First-principles data

optB88-vdW run on orthorhombic NTiW (space group Imma, #74) finished: density of electronic states g(E) within roughly 0.2 eV on either side of the Fermi level = 0.516 states/eV per atom
r²SCAN run on rhombohedral Al2BGa2Sb5 (space group R3m, #160) finished: density of electronic states g(E) within roughly 0.2 eV on either side of the Fermi level = 0.030 states/eV per atom
HSE06 run on Zr2MoRh (space group P4/mmm), on the lattice of Zr2MoAg finished: density of electronic states g(E) within roughly 0.2 eV on either side of the Fermi level = 0.683 states/eV per atom, average Fermi velocity = 4.003 10⁵ m/s
LDA run on trigonal HfMoS3Te (space group P3m1, #156), external pressure of 2 GPa finished: density of electronic states g(E) within roughly 0.2 eV on either side of the Fermi level = 0.639 states/eV per atom
PBEsol run on rhombohedral AuCd2Ga (space group R3m, #160), same cell size and shape as AuIn2Ga finished: density of electronic states g(E) within roughly 0.2 eV on either side of the Fermi level = 0.379 states/eV per atom, average Fermi velocity = 10.16 10⁵ m/s, Drude plasma energy ħω_p averaged over directions = 7.136 eV, ħω_p,ab = 7.116 eV, Drude plasma frequency for light polarized along c = 7.176 eV, bulk resistivity × MFP, directional mean = 10.80 10⁻¹⁶ Ω m²
LDA run on tetragonal ordered Cd0.5Mg0.5Se (space group P4/mmm, #123) finished: density of electronic states g(E) within roughly 0.2 eV on either side of the Fermi level = 0.167 states/eV per atom, average Fermi velocity = 3.587 10⁵ m/s
LDA run on Cr3Si (space group Pm-3n), -3.6% biaxial strain in the (110) plane finished: density of electronic states g(E) within roughly 0.2 eV on either side of the Fermi level = 0.610 states/eV per atom, E_strain = 53.74 meV/atom, mean in-plane stress (negative in compression) = -22.85 GPa
PBEsol run on tetragonal CuHfTi (space group I4mm, #107), +1.5% strain applied along the [100] axis finished: density of electronic states g(E) within roughly 0.2 eV on either side of the Fermi level = 0.620 states/eV per atom, average Fermi velocity = 3.306 10⁵ m/s, E_strain = 1.527 meV/atom, uniaxial stress (+ tensile, − compressive) = 2.020 GPa
r²SCAN run on cubic Cu4MgTi (space group F-43m, #216), same cell size and shape as MgHfCu4 finished: density of electronic states g(E) within roughly 0.2 eV on either side of the Fermi level = 0.545 states/eV per atom
MGGAC run on orthorhombic MoSi2Ti (space group Pmm2, #25) finished: density of electronic states g(E) within roughly 0.2 eV on either side of the Fermi level = 0.417 states/eV per atom, average Fermi velocity = 5.674 10⁵ m/s
HSE06 run on rhombohedral Ag2AuZn3 (space group R-3m, #166) finished: density of electronic states g(E) within roughly 0.2 eV on either side of the Fermi level = 0.267 states/eV per atom
PBEsol run on rhombohedral CuGaO6Sn2 (space group R3, #146) (remark: doubtful: the average over energy may be far from the value at the Fermi level itself, and can even change the other way) finished: density of electronic states g(E) within roughly 0.2 eV on either side of the Fermi level = 0.730 states/eV per atom
BLYP run on tetragonal ordered Au2AgZn0.5Cd0.5 (space group I4/mmm, #139), under uniaxial strain of +3% in the [110] direction, other dimensions fixed finished: density of electronic states g(E) within roughly 0.2 eV on either side of the Fermi level = 0.293 states/eV per atom
LDA run on trigonal Pt2S2Se4Ti (space group P3m1, #156) (remark: doubtful: it relaxed to a cell whose proportions differ from the given one's by over 8%) finished: density of electronic states g(E) within roughly 0.2 eV on either side of the Fermi level = 0.293 states/eV per atom
OFR2 run on V4AlMo3 (space group Fmmm) finished: density of electronic states g(E) within roughly 0.2 eV on either side of the Fermi level = 0.743 states/eV per atom
PBEsol run on cubic perovskite BaNbO3 (space group Pm-3m, #221) finished: density of electronic states g(E) within roughly 0.2 eV on either side of the Fermi level = 0.244 states/eV per atom, Drude plasma energy ħω_p averaged over directions = 4.772 eV, bulk resistivity × MFP, directional mean = 15.09 10⁻¹⁶ Ω m²
optB88-vdW run on hexagonal NbPtSi (space group P6_3mc, #186), same cell size and shape as HfPtSi finished: density of electronic states g(E) within roughly 0.2 eV on either side of the Fermi level = 1.012 states/eV per atom
LDA run on hexagonal BaNiS3 (space group P6_3/mmc, #194) finished: density of electronic states g(E) within roughly 0.2 eV on either side of the Fermi level = 0.445 states/eV per atom
PBEsol run on tetragonal MgScZr (space group P4/nmm, #129) finished: density of electronic states g(E) within roughly 0.2 eV on either side of the Fermi level = 0.884 states/eV per atom, isotropic shear modulus μ (Hill approximation) = 33.89 GPa, Hill-averaged Young's modulus = 85.51 GPa, elastic stiffness constant C11 = 120.2 GPa, elastic stiffness constant C12 = 15.91 GPa, elastic stiffness constant C13 = 45.07 GPa
PBEsol run on orthorhombic K2O6RuSc (space group Amm2, #38), same cell size and shape as K2TiRuO6 finished: density of electronic states g(E) within roughly 0.2 eV on either side of the Fermi level = 0.530 states/eV per atom, spin polarization P close to the Fermi level = -12.29 %, maximum local spin moment = 0.104 μB
LDA run on tetragonal Au2MgSr (space group P4/mmm, #123), same cell size and shape as CaMgAu2 finished: density of electronic states g(E) within roughly 0.2 eV on either side of the Fermi level = 0.440 states/eV per atom
r²SCAN run on A15 Nb3Sn, +1% strain applied along the [111] axis finished: density of electronic states g(E) within roughly 0.2 eV on either side of the Fermi level = 1.374 states/eV per atom, E_strain = 0.675 meV/atom, uniaxial stress (+ tensile, − compressive) = 0.928 GPa
r²SCAN+rVV10 run on hexagonal As2AuBa2Li (space group P-6m2, #187), (10-10) plane strained biaxially by +2%, remaining dimensions unchanged finished: density of electronic states g(E) within roughly 0.2 eV on either side of the Fermi level = 0.023 states/eV per atom, E_strain = 7.486 meV/atom, mean in-plane stress (negative in compression) = 2.119 GPa
r²SCAN+SOC run on rhombohedral Cl6CrMg (space group R-3, #148) finished: density of electronic states g(E) within roughly 0.2 eV on either side of the Fermi level = 0.487 states/eV per atom, maximum local spin moment = 2.520 μB, largest orbital moment magnitude on any atom = 0.024 μB
AM05 run on monoclinic AgAl7 (space group C2/m, #12) finished: density of electronic states g(E) within roughly 0.2 eV on either side of the Fermi level = 0.379 states/eV per atom
r²SCAN run on trigonal Al2BaCu2Mg (space group P-3m1, #164) finished: density of electronic states g(E) within roughly 0.2 eV on either side of the Fermi level = 0.422 states/eV per atom
HSE06 run on Ca2N2F (space group C2/c), +2% biaxial strain in the (001) plane finished: density of electronic states g(E) within roughly 0.2 eV on either side of the Fermi level = 0.149 states/eV per atom, E_strain = 4.250 meV/atom, mean in-plane stress (negative in compression) = 2.227 GPa
PBEsol run on hexagonal Ga2Sc (space group P6/mmm, #191) finished: density of electronic states g(E) within roughly 0.2 eV on either side of the Fermi level = 0.385 states/eV per atom, average Fermi velocity = 5.687 10⁵ m/s
PBEsol run on tetragonal AsCoLa (space group I4_1md, #109) finished: density of electronic states g(E) within roughly 0.2 eV on either side of the Fermi level = 0.996 states/eV per atom, spin polarization P close to the Fermi level = -8.94 %, isotropic shear modulus μ (Hill approximation) = 40.71 GPa, Hill-averaged Young's modulus = 109.0 GPa, elastic stiffness constant C11 = 158.6 GPa, elastic stiffness constant C12 = 80.74 GPa
rSCAN run on rhombohedral AsPPbZn (space group R3m, #160) finished: density of electronic states g(E) within roughly 0.2 eV on either side of the Fermi level = 0.061 states/eV per atom
r²SCAN run on orthorhombic ordered Sr0.5Ca0.5IrFeSi2 (space group C222, #21), same cell size and shape as SrCaIr2Fe2Ge4 finished: density of electronic states g(E) within roughly 0.2 eV on either side of the Fermi level = 0.610 states/eV per atom
N12-SX run on 1T-Se2Ti finished: density of electronic states g(E) within roughly 0.2 eV on either side of the Fermi level = 0.097 states/eV per atom